Compound; Case; Method; Remark; Result
H/Si(001)-(2×1) with ε∥ = +1.5%; neutral Pb atom on Si's site, periodic surface cell, 2.44 nm²; RPBE//r2SCAN+rVV10; r2SCAN+rVV10 missed its lab check; "energy of the atom in the outermost layer relative to the ninth layer -0.13 eV; segregation energy from the ninth to the second atomic layer, negative if favourable -0.27 eV; E_seg(9→3), inter-row site, negative = favourable -0.36 eV; segregation energy from layer 9 to layer 3 (beneath a dimer row), negative if favorable 0.11 eV; segregation energy to the 4th atomic layer from the 9th, between the dimer rows (negative = energetically favored) -0.26 eV; E_seg, 9th → 4th layer, under a dimer row (negative if favorable) 0.19 eV"
clean Si(001)-(2×1) modelled with a four-dimer supercell; neutral N atom on Si's site, periodic surface cell, 1.18 nm²; rev-vdW-DF2//r2SCAN+rVV10; "r2SCAN+rVV10 missed its lab check; includes a rearrangement of the surface"; "energy of the atom in the outermost layer relative to the ninth layer -2.14 eV; E_seg(9→3), inter-row site, negative = favourable 0.11 eV; segregation energy from layer 9 to layer 3 (beneath a dimer row), negative if favorable -1.51 eV; segregation energy to the 4th atomic layer from the 9th, between the dimer rows (negative = energetically favored) -0.06 eV; E_seg, 9th → 4th layer, under a dimer row (negative if favorable) -1.45 eV; sixth-layer segregation energy, referenced to the ninth layer, negative if favourable -0.19 eV"
clean Si(001)-2×1, strained by −1.5% in its plane; neutral As atom on Si's site, slab area 2.29 nm² per cell; r2SCAN+rVV10; "this method missed its lab check; a carrier lies partly on the slab's underside; may include the trapping of the dopant's carrier"; "segregation energy from the ninth atomic layer to the top atomic layer (negative if favourable) -1.39 eV; segregation energy from the ninth atomic layer to the second atomic layer, negative if favorable -0.36 eV; E_seg (9th → 3rd atomic layer, between the dimer rows), negative when favorable -0.09 eV; E_seg from layer 9 to layer 3 under a dimer row, negative if favourable -0.34 eV; surface segregation energy from the 9th to the 4th atomic layer (between dimer rows), negative if favored -0.14 eV; energy to move the atom from the ninth to the fourth atomic layer below a dimer row, negative if favourable -0.40 eV"
clean strained Si(001)-(2×1), ε∥ = −3.0%; neutral S atom on Si's site, periodic surface cell, 2.22 nm²; rev-vdW-DF2//r2SCAN+rVV10; "r2SCAN+rVV10 missed its lab check; may include the trapping of the dopant's carrier"; "energy of the atom in the outermost layer relative to the ninth layer -2.89 eV; segregation energy from the ninth to the second atomic layer, negative if favourable -1.07 eV; E_seg(9→3), inter-row site, negative = favourable -0.10 eV; segregation energy to the 4th atomic layer from the 9th, between the dimer rows (negative = energetically favored) -0.23 eV"